type-I clathrate Au₃Ba₄Si₂₀
functional: r2SCAN
ρ: 4.94 g cm⁻³
formation energy ΔEcp relative to the most competing phases: -16 meV per atom
cohesive energy (E_coh): 4.46 eV per atom
N(EF): 0.36 per eV per atom

AlIr₄Ta₃ (#123)
functional: r2SCAN
ρ: 18.25 g cm⁻³
formation energy ΔEcp relative to the most competing phases: 6 meV per atom
cohesive energy (E_coh): 7.77 eV per atom
N(EF): 0.57 per eV per atom

orthorhombic HfCaO₃
functional: r2SCAN
ρ: 6.99 g cm⁻³
formation energy ΔEcp relative to the most competing phases: -38 meV per atom
cohesive energy (E_coh): 7.07 eV per atom

Ga₃Sc₂Gd₃O₁₂ garnet
functional: r2SCAN
ρ: 6.43 g cm⁻³
formation energy ΔEcp relative to the most competing phases: -32 meV per atom
cohesive energy (E_coh): 6.36 eV per atom
experiment: density = 6.44 g/cm³ (garnet)

Ca4CrN4 (Pnma)
functional: r2SCAN
ρ: 3.00 g cm⁻³
formation energy ΔEcp relative to the most competing phases: 48 meV per atom
cohesive energy (E_coh): 4.49 eV per atom

olivine-type ScLiSiO₄
functional: r2SCAN+rVV10
ρ: 3.23 g cm⁻³
formation energy ΔEcp relative to the most competing phases: -16 meV per atom
cohesive energy (E_coh): 6.40 eV per atom

ZnHgO₂ (#166)
functional: r2SCAN
ρ: 9.20 g cm⁻³
formation energy ΔEcp relative to the most competing phases: 58 meV per atom
cohesive energy (E_coh): 2.87 eV per atom

ZnNi₆Pr₁₂ (#204)
functional: r2SCAN
ρ: 6.87 g cm⁻³
formation energy ΔEcp relative to the most competing phases: 3 meV per atom
N(EF): 0.82 per eV per atom

Sr₃SbBO₃ (#194)
functional: r2SCAN
ρ: 4.35 g cm⁻³
formation energy ΔEcp relative to the most competing phases: -56 meV per atom
cohesive energy (E_coh): 5.42 eV per atom

AlZnCa₃ (#63)
functional: vdW-DF-cx
ρ: 2.55 g cm⁻³
formation energy ΔEcp relative to the most competing phases: 24 meV per atom
N(EF): 0.61 per eV per atom

TiSc₂GeN₂ (#194)
functional: r2SCAN
ρ: 5.02 g cm⁻³
formation energy ΔEcp relative to the most competing phases: 77 meV per atom
cohesive energy (E_coh): 5.97 eV per atom
N(EF): 0.29 per eV per atom

GaZnCuTe₃ (#8)
functional: r2SCAN
ρ: 5.80 g cm⁻³
formation energy ΔEcp relative to the most competing phases: 13 meV per atom
cohesive energy (E_coh): 2.91 eV per atom

Nb₅S₄ (#87)
functional: r2SCAN
ρ: 6.32 g cm⁻³
formation energy ΔEcp relative to the most competing phases: 13 meV per atom
cohesive energy (E_coh): 5.88 eV per atom
N(EF): 0.54 per eV per atom

laihunite (Fe₃Si₂O₈)
functional: r2SCAN+U
ρ: 4.08 g cm⁻³
formation energy ΔEcp relative to the most competing phases: 44 meV per atom
experiment: density = 3.967 g/cm³ (laihunite, directly measured, natural mineral)

Cu₂SiSe₃ (#144)
functional: r2SCAN+D4
ρ: 5.31 g cm⁻³
formation energy ΔEcp relative to the most competing phases: 23 meV per atom
experiment: Cu2SiSe3 (β, monoclinic, Cc): density = 5.237 g/cm³ (X-ray density)

Hf₂CaP₃ (#164)
functional: r2SCAN
ρ: 6.86 g cm⁻³
formation energy ΔEcp relative to the most competing phases: -1 meV per atom
cohesive energy (E_coh): 5.61 eV per atom
N(EF): 0.23 per eV per atom